Calculated properties

Calculations on a neutral oxygen interstitial (O_i) in BiF6Rb (R-3) (24-atom cell, from the pure elements) with SevenNet-l3i5+D3(BJ) (machine-learned potential) yield an E_f of 2.03 eV. Calculations on a neutral iron-on-titanium antisite (Fe_Ti) (site 2 of 2) in FeS6Ti3 (P-31c) (40-atom cell, from the pure elements) with r2SCAN meta-GGA yield an E_f of 2.99 eV. Calculations on a neutral Sb vacancy (site 2 of 3) in Ga6AsSb5 (R3) (24-atom cell, from the pure elements) with HSE06 hybrid DFT (remark: doubtful: it includes the strain energy of another functional's geometry) yield an E_f of 3.25 eV. Calculations on a neutral Hf vacancy (site 2 of 3) in Hf3Nb4C2N5 (Cm) (42-atom cell, from the pure elements) with r2SCAN+SOC (remark: doubtful: it includes the strain energy of another functional's geometry) yield an E_f of 3.05 eV. Calculations on a neutral zinc-on-lanthanum antisite (Zn_La) in CaLa2Zn3 (P4/mmm) (24-atom cell, from the pure elements) with HSE06 hybrid DFT (remark: doubtful: it includes the strain energy of another functional's geometry) yield an E_f of 0.85 eV. Calculations on a neutral Ag vacancy in Au2AgTe4 (C2/c) (28-atom cell, from the pure elements) with DFT (PBEsol) yield an E_f of 0.63 eV. Calculations on a neutral iron-on-gadolinium antisite (Fe_Gd) in Fe2Gd (Fd-3m) (24-atom cell, Fe-rich) with PET-OMat-S (machine-learned potential) yield an E_f of 0.99 eV. With r2SCAN+rVV10, we obtain for a neutral germanium monovacancy (V_Ge) in GeMnY (Pnma) (24-atom cell, from the pure elements) (remark: doubtful: it includes the strain energy of another functional's geometry) an E_f of 3.59 eV. With DFT (PBEsol), we obtain for a neutral hydrogen interstitial (H_i) in monazite LaO4P (24-atom cell, from the pure elements) an E_f of 3.12 eV. Calculations on a neutral sulfur monovacancy (V_S) (site 2 of 3) in Ba2Bi2S5 (C2/m) (36-atom cell, from the pure elements) with DFT (PBEsol) yield an E_f of 2.40 eV. Calculations on a neutral Ga vacancy (site 2 of 3) in Ga3Al3N5P (Pm) (24-atom cell, from the pure elements) with r2SCAN+rVV10 yield an E_f of 2.34 eV. With SCAN+rVV10, we obtain for a neutral cobalt-on-ruthenium antisite (Co_Ru) (site 2 of 2) in Al6CoNi2Ru3 (I4/mmm) (24-atom cell, from the pure elements) (remark: doubtful: it includes the strain energy of another functional's geometry) an E_f of 0.81 eV. With r2SCAN meta-GGA, we obtain for a neutral palladium-on-antimony antisite (Pd_Sb) in MgPdPt4Sb (P4/mmm) (28-atom cell, from the pure elements) (remark: doubtful) an E_f of 2.53 eV. Calculations on a neutral yttrium monovacancy (V_Y) (next to 4 Zn) in AgY4Zn (P4/mmm) (24-atom cell, from the pure elements) with PET-MAD-S 1.6 (machine-learned potential) (remark: doubtful) yield an E_f of 2.24 eV. Calculations on a neutral scandium-on-yttrium antisite (Sc_Y) in Sc4Y (C2/m) (30-atom cell, Y-rich) with DFT-LDA (remark: doubtful: it includes the strain energy of another functional's geometry) yield an E_f of 0.09 eV. With PET-MAD-S 1.6 (machine-learned potential), we obtain for a neutral tin monovacancy (V_Sn) in In3Sn (P4/mmm) (32-atom cell, In-rich) an E_f of 0.15 eV. Calculations on a neutral B interstitial in PdZrMoSe6 (Cm) (27-atom cell, from the pure elements) with PET-MAD-S 1.6 (machine-learned potential) (remark: doubtful: it includes the strain energy of another functional's geometry) yield an E_f of 1.15 eV. With r2SCAN meta-GGA, we obtain for a neutral scandium monovacancy (V_Sc) (site 3 of 3) in ordered ScSe0.8S0.2 (Immm) (30-atom cell, from the pure elements) an E_f of 0.54 eV. Calculations on a neutral O interstitial in Zr3TaN2 (Cmcm) (24-atom cell, from the pure elements) with HSE06 hybrid DFT (remark: doubtful: it includes the strain energy of another functional's geometry) yield an E_f of -4.12 eV. Calculations on a neutral B-on-As antisite in Ta3B2As (P63/mmc) (36-atom cell, from the pure elements) with N12 (remark: doubtful: it includes the strain energy of another functional's geometry) yield an E_f of 1.90 eV. Calculations on a neutral platinum monovacancy (V_Pt) (8-fold site) in La2PPd2Pt6 (Cm) (33-atom cell, from the pure elements) with r2SCAN meta-GGA yield an E_f of 2.06 eV. With vdW-DF, we obtain for a neutral silicon monovacancy (V_Si) (site 3 of 4) in PtSi4Ti3 (Pm) (32-atom cell, from the pure elements) (remark: doubtful: it includes the strain energy of another functional's geometry) an E_f of 0.19 eV. With r2SCAN meta-GGA, we obtain for a neutral Cl vacancy in Cs2HfF4Cl2 (C2/m) (36-atom cell, from the pure elements) an E_f of 4.61 eV. Calculations on a neutral Ca vacancy in Ca2VO3 (C2/m) (48-atom cell, from the pure elements) with MS-PBEl (remark: doubtful: it includes the strain energy of another functional's geometry) yield an E_f of 2.40 eV.